RPBE//rev-vdW-DF2 run on surface reaction MoCl₄_ad → MoCl₃_ad + Cl_ad on Si-terminated Mo₃Si(110) in the presence of 14.8 coadsorbed H per nm², simulation cell of 1.35 nm² in the surface plane (remark: the saddle has no imaginary mode on a rigid slab; the layer rearranges into a higher form than its reference, and a lower one may exist) finished: transition-state energy relative to the gas-phase reactant = -0.56 eV, ΔETS relative to the clean surface (gas-phase reference for both) = 0.70 eV
r2SCAN+rVV10//rev-vdW-DF2 run on surface step SiHCl₃* → SiCl₃* + H* on the Ni termination of δ-Ni₂Si(100) (cell axes b < a < c) covered beforehand with 5.7 CO per nm², simulation cell of 1.05 nm² in the surface plane (remark: the same calculation in rev-vdW-DF2 missed its lab check on clean surfaces' barriers; the layer rearranges into a higher form than its reference, and a lower one may exist) finished: transition-state energy relative to the gas-phase reactant = -0.59 eV, ΔETS relative to the clean surface (gas-phase reference for both) = 1.16 eV
RPBE//rev-vdW-DF2 run on reaction N2H4* → 2 NH2* on Ru(0001) precovered with 1.3 hfac per nm², 1.59 nm² cell, hfac: hexafluoroacetylacetonate (remark: any barrier to entering the layer is left out) finished: transition-state energy relative to the gas-phase reactant = -0.78 eV
optB88-vdW//rev-vdW-DF2 run on dissociation of adsorbed HI into adsorbed H and I on Mo(110) with 10.7 preadsorbed F atoms per nm², simulation cell of 1.12 nm² in the surface plane (remark: the same calculation in rev-vdW-DF2 missed its lab check on clean surfaces' barriers; the layer has a lower arrangement that the search missed; the layer rearranges into a higher form than its reference, and a lower one may exist; any barrier to entering the layer is left out; the saddle is mainly another motion than the bond's breaking; the top lies below the separated reactants or products) finished: transition-state energy relative to the gas-phase reactant = -0.64 eV
RPBE//rev-vdW-DF2 run on dissociation of adsorbed SiH₃N(CH₃)₂ into adsorbed SiH₂N(CH₃)₂ and H on CO-precovered Co/Si-terminated CoSi(100) (3.4 CO/nm²), simulation cell of 1.17 nm² in the surface plane finished: transition-state energy relative to the gas-phase reactant = -0.72 eV
r2SCAN+rVV10//rev-vdW-DF2 run on the reaction HCN* → CH* + N* on Si-terminated tetragonal WSi2(112) precovered with 12.1 N per nm², 1.24 nm² cell (remark: the same calculation in rev-vdW-DF2 missed its lab check on clean surfaces' barriers; the layer has a lower arrangement that the search missed; the barrier may be too high, as the path starts above the reactants' lowest state; the saddle has no imaginary mode on a rigid slab; the surface itself rearranges; counts from the reactant's rearranged layer; the top may be too high, as its layer is in a higher form than the reactant's; may include a further rebuilding of the surface; a lower path, on which other bonds change too, may exist; the barrier may be too low, as DFT didn't follow the whole path; any barrier to entering the layer is left out) finished: transition-state energy relative to the gas-phase reactant = -0.54 eV
optB88-vdW//rev-vdW-DF2 run on the reaction SiH3Cl* → SiH2Cl* + H* on Si-terminated C54-TiSi2(111) precovered with 8.8 Br per nm², 1.36 nm² cell (remark: the same calculation in rev-vdW-DF2 missed its lab check on clean surfaces' barriers; the layer has a lower arrangement that the search missed; the barrier may be too high, as the path starts above the reactants' lowest state; the surface itself rearranges; counts from the reactant's rearranged layer; the top may be too high, as its layer is in a higher form than the reactant's; the search may have missed a lower arrangement of the layer; may include a further rebuilding of the surface; the layer is metastable) finished: transition-state energy relative to the gas-phase reactant = 1.64 eV
RPBE//rev-vdW-DF2 run on the reaction Si2Cl6* → SiCl2SiCl3* + Cl* on Si-terminated tetragonal MoSi2(112) precovered with 3.0 (Cp) per nm², 1.65 nm² cell (remark: the layer rearranges into a higher form than its reference, and a lower one may exist; the search may have missed a lower arrangement of the layer) finished: transition-state energy relative to the gas-phase reactant = 2.01 eV
optB88-vdW//rev-vdW-DF2 run on reaction HI* → H* + I* on Rh(111) precovered with 2.5 Me-amd per nm², 1.57 nm² cell, Me-amd: N,N'-dimethylacetamidinate (remark: the same calculation in rev-vdW-DF2 missed its lab check on clean surfaces' barriers; any barrier to entering the layer is left out; the saddle is mainly another motion than the bond's breaking) finished: transition-state energy relative to the gas-phase reactant = -0.72 eV
RPBE//rev-vdW-DF2 run on reaction Ir(EtCp)(cod)* → Ir(cyclo[CCH2CH2CHCHCH2CH2CH])(EtCp)* + H* on Ir(211) precovered with 7.7 CO per nm², 1.82 nm² cell, cod: 1,5-cyclooctadiene (remark: the barrier may be too high, as the path starts above the reactants' lowest state; any barrier to entering the layer is left out) finished: transition-state energy relative to the gas-phase reactant = 3.69 eV
RPBE//rev-vdW-DF2 run on Cl loss from AlCl3* to give AlCl2* and Cl* on the Al-terminated (110) facet of Al3Ti already carrying 8.6 Br adatoms per nm², A = 1.4 nm² (remark: the layer has a lower arrangement that the search missed; the surface itself rearranges; the layer rearranges into a higher form than its reference, and a lower one may exist; may include a further rebuilding of the surface; only an estimate, as no saddle converged) finished: transition-state energy relative to the gas-phase reactant = 1.42 eV
RPBE//rev-vdW-DF2 run on reaction AlCpI2* → AlCpI* + I* on Al-terminated NiAl(100) finished: transition-state energy relative to the gas-phase reactant = -1.69 eV
optB88-vdW//rev-vdW-DF2 run on reaction Co(Me-amd)2* → Co(CH3NC(CH2)NCH3)(Me-amd)* + H* on Si-terminated CoSi2(111) precovered with 5.4 CH3 per nm², 1.49 nm² cell, Me-amd: N,N'-dimethylacetamidinate (remark: the same calculation in rev-vdW-DF2 missed its lab check on clean surfaces' barriers; the surface itself rearranges) finished: transition-state energy relative to the gas-phase reactant = -1.63 eV, ΔETS relative to the clean surface (gas-phase reference for both) = 1.65 eV
RPBE//rev-vdW-DF2 run on reaction Si(CH3)3(OCH(CH2N(CH3)2)(CH3))* → Si(CH3)2(OCH(CH2N(CH3)2)(CH3))* + CH3* on Cu(111) finished: transition-state energy relative to the gas-phase reactant = 3.20 eV
RPBE//rev-vdW-DF2 run on surface reaction cyclo[CH(CH₃)CH₂CH₂CH₂CH₂](ads) → cyclo[C(CH₃)CH₂CH₂CH₂CH₂](ads) + H(ads) on ScSi(010) with Sc/Si termination (cell with c < a < b) finished: transition-state energy relative to the gas-phase reactant = 1.62 eV
rev-vdW-DF2 run on the reaction HI* → H* + I* on Si-terminated NiSi2(111) precovered with 6.9 I per nm², 1.15 nm² cell (remark: this method missed its lab check on clean surfaces' barriers; any barrier to entering the layer is left out) finished: transition-state energy relative to the gas-phase reactant = 0.18 eV